DFT results

Calculations on the (111) surface of Cu3Au-type Pt₃Sn (11.6 Å film) with r²SCAN+SOC yield an electronic DOS in a window of about ±0.2 eV centered on the Fermi energy of 0.672 states/eV per atom.
Calculations on the (100) surface of Pt5Cu2Ga (Pbam) (13.4 Å film) with hybrid DFT (HSE06) yield an electronic DOS in a window of about ±0.2 eV centered on the Fermi energy of 0.427 states/eV per atom.
With DFT (PBEsol), we obtain for a (010) film of Al2Cu (about 8 Å thick ({110} on the underlying cubic axes), with Ru for the outermost Cu) (remark: doubtful) an electronic DOS in a window of about ±0.2 eV centered on the Fermi energy of 0.388 states/eV per atom.
Calculations on the (10-10) surface of Ti2NbAl3 (P-3m1) (7.8 Å film) with v2-sregTM yield an electronic DOS in a window of about ±0.2 eV centered on the Fermi energy of 0.870 states/eV per atom.
With TM, we obtain for hexagonal Nb₄AgSnC₂ (No. 187) an electronic DOS in a window of about ±0.2 eV centered on the Fermi energy of 0.548 states/eV per atom.
With SCAN+rVV10, we obtain for the (100) surface of tetragonal SrIr₂Si₂ (No. 129) (8.3 Å film) an electronic DOS in a window of about ±0.2 eV centered on the Fermi energy of 0.564 states/eV per atom.
With DFT (PBEsol), we obtain for the (10-10) surface of hexagonal Mg₃Sc₃CuGe₂ (No. 189) (12.1 Å film) an electronic DOS in a window of about ±0.2 eV centered on the Fermi energy of 0.542 states/eV per atom.
Calculations on the (11-20) surface of Ta2NbCN2 (P3m1) (7.4 Å film) with hybrid DFT (HSE06) yield an electronic DOS in a window of about ±0.2 eV centered on the Fermi energy of 0.363 states/eV per atom.